First-principles data

compound; symmetry; case; functional; remark; result
calcium magnesium titanium oxide CaMgTi4O10; Amm2; -; vdW-DF-cx; doubtful: it includes the strain energy of another functional's geometry; formation energy -3.17 eV per atom
α-Bi2SeO5; Aem2; under +1.8% shear between [001] and [100]; HSE06+D3(BJ); -; "calculated smallest direct gap 4.111 eV; hole mass (harmonic mean over directions) 1.880 m_e"
MgHf2O5; Cmcm; -; LDA; doubtful: it includes the strain energy of another functional's geometry; formation energy -3.61 eV per atom
mercury zinc selenide Hg2Zn5Se7; I-4m2; -; vdW-DF-cx; -; formation energy -0.50 eV per atom
scandium gallium nitride Sc5GaN6; C2/m; -; SCAN; -; hole mass (harmonic mean over directions) 0.408 m_e
MgZrCo2 intermetallic; Fm-3m; -; EAM (force field); -; volume 16.0 Å³ per atom
barium tantalum oxide BaTaO3; Pm-3m; -; LDA; doubtful: it includes the strain energy of another functional's geometry; formation energy -3.45 eV per atom
iron zinc lead oxide FeZnPb2O6; R3; [0001] axis strained uniaxially by +1.5%; PBEsol; -; net magnetic moment 0.41 μB per atom
Co7Sn intermetallic; Fm-3m; -; SCAN; -; "density of states within about 0.2 eV of the Fermi level 0.520 states/eV per atom; spin polarisation near the Fermi level -21.70 %; largest spin moment on one atom 1.643 μB"
Sc2GeO5; C2/c; [010] axis strained uniaxially by -2%; r2SCAN; -; "longest distance from Sc to its first shell of neighbours 2.203 Å; mean transverse strain 0.614 %"
HfZrPt2Pd4; P4/mmm; -; PBEsol; -; volume 15.6 Å³ per atom
FeIr3 intermetallic; Pm-3m; [001] axis strained uniaxially by +1.6%; PBEsol; -; "density of states within about 0.4 eV of the Fermi level 1.102 states/eV per atom; largest spin moment on one atom 2.277 μB; orbital moment of the most magnetic element 0.115 μB; energy relative to the unstrained cell 3.645 meV/atom; uniaxial stress, positive in tension 5.490 GPa"